compound & symmetry & system & functional & remark & result \\
\hline
Lu2Ir3Al9 & Cmcm & - & DFT (r2SCAN) & - & shear modulus 90 GPa; Young's modulus 224 GPa \\
calcium tantalum nitride Ca$_2$Ta$_3$N$_6$ & P6$_3$/mcm, No. 193 & (0001) slab & DFT (r2SCAN) & perhaps lowered by a distortion & surface energy 0.62 J/m² \\
sodium manganese germanide NaMn$_4$Ge$_2$ & P4/nmm, No. 129 & - & DFT (r2SCAN) & - & shear modulus 32 GPa; Young's modulus 76 GPa \\
Cr$_2$B$_9$P$_{13}$ & P3m1, No. 156 & (11$\bar{2}$0) slab, non-spin-polarized & DFT (r2SCAN) & - & ionization energy 4.97 eV \\
calcium bismuth tungsten oxide Ca$_4$Bi$_4$WO$_{13}$ & P4/m, No. 83 & - & r2SCAN+rVV10 & - & bulk modulus 42 GPa \\
W$_3$Al intermetallic & P4/nmm, No. 129 & - & DFT (PBEsol) & - & density 15.59 g/cm³; energy above competing phases 37 meV/atom; states at Fermi level 0.54 per eV per atom \\
lithium tin sulfide LiSn$_4$S$_8$ & F$\bar{4}$3m, No. 216 & (110) slab & DFT (r2SCAN) & - & surface energy 0.25 J/m² \\
praseodymium tin sulfide Pr$_2$SnS$_5$ & Pbam, No. 55 & - & DFT (r2SCAN) & 4f moments left out & magnetic moment 0.00 μB per atom \\